First-principles data

Si(nPr)Cl3 adsorbed on bare β-Mo2N(001), coverage 0.69 per nm², intact by r²SCAN+rVV10 (remark: the surface is metastable, as it has a lower form; at best metastable, as a reacted form is lower in r2SCAN+rVV10; a bond of the surface opens) → shortest bond from adsorbate Cl to surface Mo 2.50 Å, shortest bond from adsorbate Si to surface N 1.73 Å, largest change in Si-Cl bond length on adsorption 0.359 Å, largest change in Si-C bond length on adsorption 0.026 Å
SiCl₃ on the Mo/Si-terminated (110) surface of tetragonal MoSi₂ by rev-vdW-DF2 → shortest bond from adsorbate Cl to surface Mo 2.65 Å, shortest bond from adsorbate Si to surface Mo 2.51 Å, shortest bond from adsorbate Si to surface Si 2.71 Å, longest Cl-Si bond length within the adsorbate 2.34 Å
Cl adatom on Mo(110) precovered with 8.0 Cl atoms per nm², 1.12 nm² cell by rev-vdW-DF2 (remark: the layer rearranges into a higher form than its reference, and a lower one may exist) → shortest bond from adsorbate Cl to surface Mo 2.50 Å